Task: estimate the DFT (PBEsol) result for a neutral Co-site vacancy (site 2 of 2) in tetragonal Nb-W-Mo-Co compound NbW2MoCo8 (P-4m2, #115) (cell size N_atoms = 24).
Answer: density of states within about 0.4 eV of the Fermi level 1.491 states/eV per atom, spin polarisation near the Fermi level -0.48 %, net spin moment of the cell 0.190 μB and largest spin moment on one atom 0.280 μB

Task: estimate the optB88-vdW result for Pd2AgSe4 (Fd-3m).
Answer: density of states within about 0.4 eV of the Fermi level 0.503 states/eV per atom

Task: estimate the DFT (PBEsol) result for neutral As on the In site in tetragonal lanthanum indium arsenide (La5In2As) (I4/mcm, #140) (cell size N_atoms = 32).
Answer: density of states within about 0.4 eV of the Fermi level 0.989 states/eV per atom

Task: estimate the SOGGA result for triclinic Sn7GaSi6Ge10 (P1, #1) (intermediate defect pair) (remark: doubtful).
Answer: density of states within about 0.4 eV of the Fermi level 0.127 states/eV per atom

Task: estimate the r2SCAN+D3(BJ) result for GaTi2C MAX phase (P63/mmc, #194).
Answer: density of states within about 0.4 eV of the Fermi level 0.354 states/eV per atom

Task: estimate the DFT (PBEsol) result for a neutral B interstitial in orthorhombic Sc-Zr-Cu compound ScZrCu10 (Pmmm, #47) (cell size N_atoms = 24).
Answer: density of states within about 0.4 eV of the Fermi level 0.550 states/eV per atom

Q: What does r2SCAN meta-GGA give for In4SeS (Pm)?
A: The density of states within about 0.4 eV of the Fermi level is 0.233 states/eV per atom and the energy of mixing from In2Se and In2S in the Cmcm structure is 5.291 meV/atom.

Q: What does r2SCAN meta-GGA give for Cd on the Bi site in hexagonal Ca-Bi compound Ca5Bi3 (P63/mcm, #193) (1-in-12 replacement)?
A: The density of states within about 0.4 eV of the Fermi level is 0.310 states/eV per atom.

Q: What does mBEEF give for monoclinic Y-Ag-Al compound YAg8Al4 (C2/m, #12)?
A: The density of states within about 0.4 eV of the Fermi level is 0.327 states/eV per atom.

Task: estimate the HISS result for Ti3MnFe2 (P4/mmm).
Answer: density of states within about 0.4 eV of the Fermi level 0.223 states/eV per atom, spin polarisation near the Fermi level -41.73 % and largest spin moment on one atom 1.246 μB

Task: estimate the HSE06 hybrid DFT result for tetragonal potassium zinc fluoride (K3ZnF6) (I4/m, #87).
Answer: density of states within about 0.4 eV of the Fermi level 0.467 states/eV per atom

Q: What does DFT (PBEsol) give for Si on the P site in orthorhombic cesium gallium phosphide (CsGaP) (Immm, #71) (1-in-10 replacement)?
A: The density of states within about 0.4 eV of the Fermi level is 0.257 states/eV per atom.

Task: estimate the r2SCAN+rVV10 result for a neutral Sb-site vacancy (site 1 of 3) in tetragonal magnesium lanthanum nickel antimonide (MgLa2Ni3Sb4) (P-4m2, #115) (cell size N_atoms = 30).
Answer: density of states within about 0.4 eV of the Fermi level 0.389 states/eV per atom

Q: What does HSE06 hybrid DFT give for Ni on the Au site in trigonal Au-Ag compound Au2Ag7 (P-31m, #162) (16.7% Ni doping) (remark: doubtful)?
A: The density of states within about 0.4 eV of the Fermi level is 0.235 states/eV per atom.

Task: estimate the r2SCAN+SOC result for neutral Ti on the Nb site (next to 4 Nb, 2 Ta and 2 Ti) in triclinic Ti-Ta-Nb compound TiTaNb3 (P-1, #2) (cell size N_atoms = 30).
Answer: density of states within about 0.4 eV of the Fermi level 1.372 states/eV per atom

Q: What does HSE12 give for Si on the Ge site in tetragonal barium indium germanide (BaIn4Ge2) (P42/mnm, #136) (1-in-8 replacement)?
A: The density of states within about 0.4 eV of the Fermi level is 0.397 states/eV per atom.

Q: What does HSE06 hybrid DFT give for orthorhombic In3ZnAu2Y2Ca (Imm2, #44)?
A: The density of states within about 0.4 eV of the Fermi level is 0.342 states/eV per atom.

Task: estimate the DFT (PBEsol) result for tetragonal Ru-Rh-Co compound RuRh2Co (P4/mmm, #123).
Answer: density of states within about 0.4 eV of the Fermi level 1.207 states/eV per atom, spin polarisation near the Fermi level -17.85 % and largest spin moment on one atom 1.665 μB

Task: estimate the mBEEF result for Pd8InAl2 (C2/m).
Answer: density of states within about 0.4 eV of the Fermi level 0.399 states/eV per atom

Task: estimate the LDA+U result for K on the Ba site in tetragonal Ba-Pt-Ga-Sn compound BaPtGaSn2 (I4mm, #107) (1-in-5 replacement).
Answer: density of states within about 0.4 eV of the Fermi level 0.398 states/eV per atom

Task: estimate the DFT (PBEsol) result for vanadium on the Mn site in tetragonal zirconium manganese germanide (ZrMnGe2) (P4/nmm, #129) (1-in-8 replacement) (remark: doubtful).
Answer: density of states within about 0.4 eV of the Fermi level 0.486 states/eV per atom, spin polarisation near the Fermi level 13.52 %, net spin moment of the cell 13.13 μB and largest spin moment on one atom 2.181 μB

Task: estimate the OFR2 result for a neutral Si-on-Ge antisite (4-fold site) in GeSiC3 (Cm) (30-atom cell).
Answer: density of states within about 0.4 eV of the Fermi level 0.120 states/eV per atom

Q: What does DFT (PBEsol) give for Si substituting for Ge in In2SnGeTe4 (P2/m) (1 in 4)?
A: The density of states within about 0.4 eV of the Fermi level is 0.416 states/eV per atom.

Task: estimate the DFT-LDA result for a neutral Ta-site vacancy in rhombohedral hafnium tantalum carbide (HfTaC2) (R-3m, #166) (cell size N_atoms = 28).
Answer: density of states within about 0.4 eV of the Fermi level 0.244 states/eV per atom